Calculated properties

Within DD-PBE0 on HSE06 geometries, a Ni–S defect pair (Ni_i–S_Si) in diamond cubic Si [Fd-3m] (charge +1, spin 1/2, about C1 symmetry, nucleus: Si with 4 Si at 2.34 to 2.35 Å, 5.23 Å from the atom with the most spin) is found to have a net spin on the atom (in its Voronoi cell) of 0.016 electrons.
Within r²SCAN, an O atom (bonded to 3 In and 1 Ga; 3.16 Å from the defect) at interstitial H (charge -1; as H on metal; nearest metals In at 1.8 Å, In at 1.9 Å, Zn at 2.7 Å, Zn at 3.0 Å and In at 3.2 Å) in amorphous In-Ga-Zn oxide (In:Ga:Zn = 2:1:1) (remark: such values missed their lab check; a learned potential made the glass; usually not the lowest form at this charge) is found to have a quadrupole coupling C_Q of ¹⁷O of 4.09 MHz and a field-gradient asymmetry η of 0.65.
the reaction Rh(Me-amd)(CO)2* → Rh(CH3NC(CH3)NCH2)(CO)2* + H* on Rh(111) precovered with 10.2 H per nm² (1.57 nm² cell, Me-amd: N,N'-dimethylacetamidinate) was studied in harmonic transition-state theory on r²SCAN+rVV10//rev-vdW-DF2 (remark: the same calculation in rev-vdW-DF2 missed its lab check on clean surfaces' barriers; a ligand is bound by another atom than usual; the slab's lower magnetic state isn't used; may be too fast, as any rise to the separated fragments isn't counted), where its log10 of the forward rate constant in s⁻¹ (200 °C) equals 6.5, its log10 of the forward rate constant in s⁻¹ (300 °C) equals 7.9 and its log10 of the forward rate constant in s⁻¹ (400 °C) equals 8.9.
Fe migration by the vacancy mechanism in Ti2CN [I41/amd] (an ordered alloy, on Ti's site, paired with a vacancy of Ti) was studied in r²SCAN (remark: this method missed its lab check), where its activation energy of diffusion at a fixed vacancy concentration equals 3.74 eV.